Cd$_3$ZnSe$_4$ (space group I-42m) was studied in r²SCAN+D4, where its modulus of rigidity (Hill average) equals 14.78 GPa and its aggregate Young's modulus Y (VRH) equals 37.79 GPa.

The point defect Mo$_{Nb}$ (site 1 of 3) in Nb$_4$As$_3$P (space group C2) (1 in 16) was studied in MACE-MPA-0+D3(BJ) (machine-learned potential), where its substitutional energy equals 1.04 eV.

A (10-10)-oriented surface of AgCo (space group R-3m) (5.4 Å film) was studied in EAM (force field), where its surface energy equals 1.31 J m-2.

The (110) surface of TaCo2Al (space group P4/mmm) (7.9 Å film) was studied in PBEsol, where its near-Fermi-level density of states (DOS, window half-width ≈ 0.2 eV) equals 1.025 states/eV per atom.

Within r²SCAN, a (001)-oriented surface of alpha-TeO$_2$ (9.3 Å film) is found to have an IP of 5.44 eV.

A (11-20)-oriented surface of CuPt-ordered AlGaAs$_2$ (space group R3m) (6.0 Å film) was studied in PBE+D3(BJ) (remark: doubtful: it includes the strain energy of another functional's geometry), where its surface energy equals 0.93 J m-2.

A (11-20)-oriented surface of TiHfC$_2$ (space group R-3m) (4.8 Å film) was studied in PBE, where its vacuum work function equals 3.78 eV.

The (110) surface of γ-TiAl (space group P4/mmm) (10.0 Å film) was studied in PBEsol, where its surface energy equals 1.81 J m-2.